crystal	case	functional	remark	result
coherently strained Al0.25Ga0.75N on GaN(0001)	Ga atom (bonded to 4 N at 1.94 to 1.96 Å; 3.4 Å from the defect's centre; 1.6 Å into the GaN from the interface at the N face (000-1) of GaN) at interstitial H (charge +1; 2.8 Å into the GaN from the interface at the N face (000-1) of GaN) in a stack	HSE06 ΔSCF	atoms' shifts narrowly missed their lab check; one small model of the interface; the alloy is an ordered stand-in	defect-induced shift in the Ga 2p binding energy of the same atom 0.37 eV
alpha-quartz SiO2	Si-site Zr neighboring Si-site As, charge 0, spin 1/2, about C1 symmetry, nucleus: O with 1 Si at 1.63 Å, 1 As at 1.86 Å and 1 Zr at 2.84 Å, 1.86 Å from the atom with the most spin	DD-PBE0 on HSE06 geometries	this charge is never the stable one	¹⁷O isotropic hyperfine coupling constant -137 MHz; anisotropic ¹⁷O hyperfine coupling constant b (A∥ = a + 2b) -39.3 MHz; oxygen-17 quadrupole coupling constant (QCC) -5.95 MHz; spin-up minus spin-down electron count in the atom's Voronoi cell 0.227 electrons
amorphous oxide with a metal composition of In:Ga:Zn = 10:1:1	12 non-hydroxyl O atoms (those within 4 Å of the defect) at interstitial H (charge +1; as a hydroxyl; nearest metals In at 2.5 Å, In at 2.6 Å, In at 2.6 Å, In at 2.7 Å and In at 3.2 Å)	r²SCAN	not checked against measurements; a learned potential made the glass; without the cell's charged background, about 0.2 eV higher per unit of positive charge	mean O 1s binding energy shift in the initial-state approximation, relative to the same atoms without the defect 0.15 eV
adlayer of vtms on Al/Cu-terminated θ-CuAl2(101)	1.41 nm² cell, vtms: vinyltrimethylsilane, SiC5H12	rev-vdW-DF2	-	work function for an areal density of 2.8 adsorbates per nm² 4.03 eV; average Bader charge per adsorbate at a coverage of 2.8 nm⁻² -1.20 e